{"compound": "Bi2CdCs2Sr", "space_group": "P-4m2, No. 115", "method": "HSE12", "theoretical minimum vertical band gap [eV]": 0.894, "harmonic mean of the directional hole effective masses [m0]": 0.523, "modulus of rigidity (Hill average) [GPa]": 8.75, "isotropic Young's modulus in the Voigt–Reuss–Hill (VRH) scheme [GPa]": 22.20, "elastic constant C11 [GPa]": 32.93, "elastic constant C12 [GPa]": 10.08}
{"compound": "Pt5Se6Te4", "space_group": "P3m1, No. 156", "system": "+0.75% uniaxial strain parallel to [11-20]", "method": "HSE06+D3(BJ)", "theoretical energy gap [eV]": 0.00}
{"compound": "Hg2Se5Sn4Te", "space_group": "P3m1, No. 156", "method": "DFT-r2SCAN", "electronic density of states near the Fermi level (within about 0.4 eV) [states/eV per atom]": 0.325}
{"compound": "BaGaSiSrZn2", "space_group": "P3m1, No. 156", "method": "DFT-r2SCAN", "product of resistivity and electron mean free path, averaged over directions [10⁻¹⁶ Ω m²]": 22.19, "(ρλ)_ab [10⁻¹⁶ Ω m²]": 15.82}
{"compound": "In3GaSe3S", "space_group": "R3m", "system": "at 2 GPa", "method": "PET-OMat-S+D3(BJ) (machine-learned potential)", "remark": "without LO-TO splitting", "highest optical phonon frequency at Γ [cm^-1]": 278}
{"compound": "Sc2Co3Ga", "space_group": "R-3m", "system": "at 5 GPa", "method": "DFT-r2SCAN", "atomic volume [Å³ per atom]": 13.4}
{"compound": "B2 CoTi", "space_group": "Pm-3m, No. 221", "method": "PET-OMat-S (machine-learned potential)", "atomic volume [Å³ per atom]": 13.3}
{"compound": "As2LaMg2", "space_group": "P-3m1, No. 164", "method": "PBEsol+SOC", "electronic density of states near the Fermi level (within about 0.2 eV) [states/eV per atom]": 0.384}
{"compound": "CTa2V", "space_group": "P63/mmc, No. 194", "method": "DFT-HSE06", "electronic density of states near the Fermi level (within about 0.2 eV) [states/eV per atom]": 0.728}
{"compound": "BBrCd2ClKO3", "space_group": "R3, No. 146", "system": "at the lattice parameters of RbCd2BO3BrCl", "method": "DFT-r2SCAN", "remark": "without LO-TO splitting", "highest optical phonon frequency at Γ [cm^-1]": 1234}
{"compound": "H5InRb2", "space_group": "I4mm, No. 107", "method": "DFT-r2SCAN", "harmonic mean of the directional hole effective masses [m0]": 1.069}
{"compound": "Na4AuI2Cl", "space_group": "P2/m", "method": "DFT-PBEsol", "elastic Debye temperature θD [K]": 167.2}